Q: What does r²SCAN give for orthorhombic Al2La3Si2 [Immm]?
A: The mean Bader charge (La) is 1.25 e, the mean Bader charge (Al) is 0.33 e and the mean Bader charge (Si) is -2.21 e.

Q: What does r²SCAN give for tetragonal MoTaW [I4mm]?
A: The mean Bader charge (Ta) is 0.66 e, the mean Bader charge (W) is -0.43 e and the mean Bader charge (Mo) is -0.23 e.

Q: What does r2SCAN+rVV10 give for SiH [P-3m1]?
A: The mean Bader charge (Si) is 0.66 e and the mean Bader charge (H) is -0.66 e.

Q: What does r²SCAN give for rhombohedral Cr8FeS16Zn3 [R3m]?
A: The mean Bader charge (Zn) is 0.98 e, the mean Bader charge (Fe) is 1.11 e, the mean Bader charge (Cr) is 1.43 e and the mean Bader charge (S) is -0.97 e.

Task: estimate the r²SCAN result for rhombohedral Ta3WZr2 [R-3m].
Answer: mean Bader charge (Zr) 1.30 e, mean Bader charge (Ta) -0.37 e and mean Bader charge (W) -1.49 e

Task: estimate the r2SCAN+rVV10 result for tetragonal AgBaTe2 [P4/nmm].
Answer: mean Bader charge (Ag) 0.09 e, mean Bader charge (Ba) 1.35 e and mean Bader charge (Te) -0.72 e

Task: estimate the r²SCAN result for NdIrSi3 [I4mm].
Answer: mean Bader charge (Nd) 1.62 e, mean Bader charge (Ir) -2.37 e and mean Bader charge (Si) 0.25 e

Task: estimate the r2SCAN+rVV10 result for triclinic BaH6N2Se2 [P-1].
Answer: mean Bader charge (Ba) 1.50 e, mean Bader charge (N) -1.17 e, mean Bader charge (H) 0.38 e and mean Bader charge (Se) -0.73 e

Q: What does r²SCAN give for Fe6NiIr [Cmmm]?
A: The mean Bader charge (Fe) is 0.26 e, the mean Bader charge (Ni) is -0.30 e and the mean Bader charge (Ir) is -1.26 e.

Q: What does r²SCAN give for tetragonal Co3Si [I4/mcm]?
A: The mean Bader charge (Co) is -0.13 e and the mean Bader charge (Si) is 0.38 e.

Task: estimate the r²SCAN result for tetragonal Al2Ca5In [I4/mcm].
Answer: mean Bader charge (Ca) 1.29 e, mean Bader charge (In) -2.76 e and mean Bader charge (Al) -1.84 e

Task: estimate the r²SCAN result for La4Co3Al16 [P4/mmm].
Answer: mean Bader charge (La) 1.00 e, mean Bader charge (Co) -2.93 e and mean Bader charge (Al) 0.30 e